Calculated properties

vacant O site with NH introduced, located close to where amorphous SiO2 meets amorphous InGaZnO4 in model 2, 1.3 Å into the amorphous InGaZnO4 from interface 2 / HSE06 (remark: one site in one model; the passivant doesn't stay bonded at the defect) / M_tot (spin) for charge state +4: 0.00 μ_B
the reaction Al(CH3)3* → Al(CH3)2* + CH3* on Al-terminated θ-CuAl2(001) precovered with 6.8 CH3 per nm², 1.46 nm² cell / rev-vdW-DF2 (remark: this method missed its lab check on clean surfaces' barriers; the surface itself rearranges; the layer rearranges into a higher form than its reference, and a lower one may exist; it binds differently on the clean surface) / ΔΔE_TS (covered − clean, each vs. gas phase): 1.36 eV
SiH(NMe2)3 adsorbed on fluorinated monoclinic HfO2(001), with 7.6 bridging F per nm², coverage 0.95 per nm², intact / RPBE-D3//r2SCAN+rVV10 (remark: not checked against measurements; partly dissociated, with a bond stretched by over 18%; one of several forms of this termination; the surface is metastable, as it has a lower form) / adsorbate binding energy Eb (more negative = stronger binding): -1.22 eV
polar Pca2₁ phase of ZrO2 with 6.25 cat.% Ni and compensating vacancies on 3.12% of O sites, stress-free, one quasi-random Zr30Ni2O62 cell, single domain, axis 1 the long one and 3 along the polarization as counted from fluorite / HSE06 (remark: not checked against measurements) / 33 component of the piezoelectric strain tensor d: -0.5 pm/V / 31 component of the piezoelectric strain tensor d: -2.4 pm/V / 32 component of the piezoelectric strain tensor d: -2.7 pm/V / 15 component of the piezoelectric strain tensor d: -1.9 pm/V / 24 component of the piezoelectric strain tensor d: 9.8 pm/V / piezoelectric strain coefficient d33,f of a laterally clamped film, along c: -1.95 pm/V
wet-etch reaction in which HF2⁻(aq) splits the Si-Cl bond at a residual Cl site of SiO2 represented by the cluster Si(OSiH3)2(OH)-Cl, 3 further explicit waters, etchant at 1 mol/L, an alternative to the lowest path found, associative path / PBE0-D3(BJ)/SMD//B3LYP-D4 (remark: this method missed its lab check) / ΔG‡(25 °C, largest rise from reactants or any earlier minimum): 43.6 kJ mol⁻¹
reaction CH2C* → CH2* + C* on Si-terminated ZrSi2(021) (axes c < a < b) / r2SCAN+rVV10//rev-vdW-DF2 (remark: the same calculation in rev-vdW-DF2 missed its lab check) / activation energy from the adsorbed reactant: 1.40 eV
amorphous InGaZnO4 of low density (5.53 g/cm³), O atom (bonded to 1 In, 1 Ga and 1 Zn; 3.84 Å from the defect) at an O vacancy holding two H (charge +2; as one H on metal and a hydroxyl; the missing O was bonded to 1 In, 1 Ga and 1 Zn; nearest metals Zn at 1.9 Å, In at 2.1 Å, Ga at 2.7 Å, Zn at 3.4 Å and Zn at 3.4 Å) / HSE06 on r2SCAN geometries (remark: such values missed their lab check; a learned potential made the glass; the sign means little, as η is near 1) / C_Q(¹⁷O): 4.73 MHz
the aqueous oxidation of the Ga-P bond of Ga(OH)2(H2O)-PH2 (a cluster model of GaP) by HO2⁻, 3 further explicit waters, etchant at 1 mol/L, multistep oxidation / ωB97M-V/C-PCM//B3LYP-D4 (remark: this method missed its lab check; probably too high, as this functional overestimates saddles with a long O-O bond; includes the metal's uptake of water; the metal may hold too few waters) / Gibbs energy of the first transition state relative to the separated reactants (P-O forms and O-O breaks, 25 °C): 45.4 kJ/mol
bare Ru(0001), reaction SiMe3(NHSiMe3) → SiMe3* + NHSiMe3* (SiMe3(NHSiMe3) = hexamethyldisilazane), 1.01 nm² cell / r2SCAN+rVV10 (remark: this method missed its lab check on barriers; from a constrained structure, not a true saddle) / activation energy Ea referenced to the adsorbed state: 0.29 eV / transition-state energy relative to the separated reactants: -0.77 eV
tetragonal (P42/nmc) ZrO2 with Ga on 6.25% of the cation sites and compensating vacancies on 1.56% of the O sites, clamped to the polar phase's (001) plane at -1% biaxial strain, in its own lowest orientation, one quasi-random Zr30Ga2O63 cell / r2SCAN+rVV10 / ρ: 6.083 g/cm³ / effective polar phonon frequency ω_eff: 236 cm^-1
the reaction Cu(Cp)* + O* → Cu* + cyclo[CH(O)CHCHCHCH]* on Cu(111) / harmonic transition-state theory on r2SCAN+rVV10//rev-vdW-DF2 (remark: the same calculation in rev-vdW-DF2 missed its lab check on barriers; the saddle is only one stage's, and another may be higher; DFT didn't follow the whole path) / log10 of the forward rate coefficient in s⁻¹ per surface site at 200 °C, for unit coverages of the reactants: -1.1 / log10 of the forward rate coefficient in s⁻¹ per surface site at 300 °C, for unit coverages of the reactants: 1.3 / log10 of the forward rate coefficient in s⁻¹ per surface site at 400 °C, for unit coverages of the reactants: 3.0 / base-10 logarithm of the per-site reverse rate constant in s⁻¹ at 300 °C and unit coverages: 10.1
the aqueous cleavage of the Ge-H bond of GeH(SiH3)F-H (a cluster model of SiGe) by water, 3 further explicit waters, in pure water, associative path / ωB97M-V/SMD//B3LYP-D4 (remark: this method missed its lab check; ωB97M-V's barriers for Ge and SiGe are far above those from measured etch rates) / ΔG‡(25 °C, largest rise from reactants or any earlier minimum): 137.7 kJ mol⁻¹ / log10 of the Eyring rate constant per bond (s⁻¹) in pure water at 25 °C: -11.3
wurtzite AlN [P63mc], P on Al's site, neutral, 1e20 defects/cm³ / HSE06 (partly with r2SCAN force constants) + T-matrix and Boltzmann transport (remark: the same calculation in r2SCAN missed its lab check) / mean inverse phonon lifetime at 2 THz from the defect mass difference alone: 0.0026 ns⁻¹ / mean inverse phonon lifetime at 3 THz from the defect mass difference alone: 0.014 ns⁻¹ / mean inverse phonon lifetime at 4 THz from the defect mass difference alone: 0.049 ns⁻¹ / mean inverse phonon lifetime at 6 THz from the defect mass difference alone: 0.38 ns⁻¹ / mean inverse phonon lifetime at 8 THz from the defect mass difference alone: 2.4 ns⁻¹ / mean inverse phonon lifetime at 12 THz from the defect mass difference alone: 2.9 ns⁻¹
NiAl [Pm-3m], unsupported (110) film with a thickness of 0.81 nm, made, 4 atomic layers / PBEsol on rescaled r2SCAN geometries (remark: this method missed its lab check on elements' work functions) / work function Φ: 4.81 eV
amorphous Ta2O5 with 4.7 OH/nm², reaction Ru(acac)2(CO)2 → Ru(acac)(CO)2* + acac* (Ru(acac)2(CO)2 = bis(acetylacetonato)dicarbonylruthenium), 1.27 nm² cell / r2SCAN+rVV10 (remark: this method missed its lab check on barriers; crowded by its periodic images; from a constrained structure, not a true saddle; one patch of a glass that a learned potential made; the slab has a lower form) / activation energy Ea referenced to the adsorbed state: 2.12 eV
monoclinic ZrO2, Os atom occupying a Zr lattice site (Os_Zr), net spin 3 μB at charge +1 and 2 μB at charge 0 / DD-r2SCAN (remark: the host also self-traps holes; such barriers missed their lab check, and real ones can be far lower) / hole capture barrier Eb (classical, CCD, initial charge state q = 0): 1.67 eV / Marcus activation energy for hole capture by the defect in charge state 0: 1.46 eV
Si(100)-(2×1) surface with every surface dimer terminated by one H per atom, etch step (*Si)2SiH2 + H(g) → (*Si)SiH3 + *Si• (H• breaking the Si-Si back bond; once the site has reacted with 1 H2), 1.18 nm² cell / HSE06-D3(BJ)//r2SCAN+rVV10 with a CCSD(T) cluster correction (remark: not checked against measurements) / reaction energy from the separated reactants to the product: -1.02 eV
NH on trimethylsilylated α-cristobalite SiO2(101) (2.4 OSiMe3 and 2.4 OH per nm²), coverage 0.61 per nm², intact / r2SCAN+rVV10 (remark: one of several forms of this termination; at best metastable, as a reacted form is lower in r2SCAN+rVV10) / d_min(H···N) for O-H···N hydrogen bonds donated by the surface: 1.80 Å / largest change in nitrogen-hydrogen bond length on adsorption: -0.005 Å
polar orthorhombic ZrO2 whose cation sites are 6.25% Al and 3.12% Ge, with 1.56% of the O sites vacant to compensate, stress-free, one quasi-random Zr29Al2GeO63 cell / HSE06 (remark: not checked against measurements; the polar phase is strongly distorted) / Hill-averaged bulk modulus: 185 GPa / VRH shear modulus: 76 GPa
hydroxyl-covered (0001) face of alpha-Al2O3 with 15.3 bridged OH groups/nm², band of the O-H stretch of hydrogen-bonded OH bonded to two Al (one mode per cell) at the reacting site before the step O-MoF5* + H2O → O-MoF4(OH)* + HF (earlier: MoF6 binds at O-H and loses F as HF), 1.4 nm² cell / r2SCAN+rVV10 / d_avg of the bonds involved in the stretching mode: 0.958 Å / bond-parallel Cartesian force constant k∥ between the two bonded atoms: 50.4 eV/Å² / hydrogen-bonding distance r(H···F): 1.98 Å
dissociation of adsorbed O2 into 2 adsorbed O atoms on Pt(111) / r2SCAN+rVV10//rev-vdW-DF2 (remark: not checked against measurements) / ΔE_rxn (species adsorbed separately): -2.08 eV
TiN(100) (clean surface), reaction [C5H7O2]* + WCl5 → Cl* + [C5H7O2]WCl4* at a full inhibitor layer of acetylacetone (enol) (bound by Hacac → C5H7O2* + ½ H2; 3.4 per nm²), 1.78 nm² cell, gas at 10 Pa / transition-state theory on r2SCAN+rVV10 (remark: not checked against measurements; each molecule is taken to wait as the bound ion; other bonds change too; the adsorbed precursor is ionized, so this holds only at about one per cell; the product can fall back, so it assumes a further step that takes 1 s; with estimated vibrations) / base-10 logarithm of the per-site net rate in s⁻¹ at 250 °C, assuming no competing reactions: -9.1 / base-10 logarithm of the per-site net rate in s⁻¹ at 400 °C, assuming no competing reactions: -6.9 / base-10 logarithm of the per-site net rate in s⁻¹ at 550 °C, assuming no competing reactions: -8.3
Si vacancy near the interface of SiO2 on 4H-SiC(11-20), 5.3 Å into the 4H-SiC from interface 2, at a site bonded to 4 C / HSE06 (remark: one site in one model; this method missed its lab check) / isotropic hyperfine constant a_iso for C-13 on the atom carrying the most spin, charge state -1: 39.0 MHz
single palladium atom on free-standing graphene with a V2(555-777) defect / RPBE on r2SCAN+rVV10 geometries (remark: the same calculation in r2SCAN+rVV10 missed its lab check) / E_sheet + E_free atom − E_sheet+atom at the most stable site: 1.32 eV / relative energy of the permeation transition state (reference: isolated atom): 3.82 eV / energy of the lowest-energy site referenced to the adatom on the pristine sheet: -0.67 eV / energy relative to an adatom on the pristine sheet at the transition state for passing through: 4.47 eV